{"formula": "NiZnGa₄", "sg": "P4/mcc, No. 124", "xc": "r²SCAN", "electrons per atom (filled shells, Ga 4p)": 2.1, "band centre from the Fermi level (filled shells, Ga 4p) [eV]": -4.17}
{"formula": "Zr2Ni4ZnAl", "sg": "P-3m1", "xc": "r²SCAN", "wavelength (dip in reflectance) [nm]": 610, "reflectance (dip in reflectance) [%]": 45}
{"formula": "Nd₄PdO₇", "sg": "P1̄, No. 2", "xc": "r²SCAN", "electron density of states mass [m_e]": 3.2, "effective density of conduction states at 300 K [per cm³]": 1.4e+20, "distance to the next conduction band [eV]": 1.70, "hole mass [m_e]": 12, "hole density of states mass [m_e]": 8.9, "effective density of valence states at 300 K [per cm³]": 6.6e+20}
{"formula": "Mg₄NiCu₃", "sg": "P4/mmm, No. 123", "xc": "r²SCAN", "volume [Å³ per atom]": 14.8}
{"formula": "SmSnF₇", "sg": "P2₁/c, No. 14", "xc": "r²SCAN", "remark": "4f levels left out", "energy above hull [meV/atom]": 0.0, "density [g/cm³]": 4.88, "formation energy with spin-orbit coupling [eV/atom]": -3.507}
{"formula": "CaGa₂Al₄", "sg": "P4₂/mnm, No. 136", "xc": "r²SCAN", "interband ε2 (3 eV)": 16, "interband ε2 (5 eV)": 4.5}
{"formula": "SrZnOS", "sg": "Pca21", "xc": "r2SCAN shifted to the HSE06 gap", "refractive index at 589 nm (along a)": 2.05, "refractive index at 589 nm (along b)": 2.11, "refractive index at 589 nm (along c)": 2.07}
{"formula": "TaNb3Se8", "sg": "Pm", "xc": "HSE06", "theoretical least direct gap [eV]": 0.68}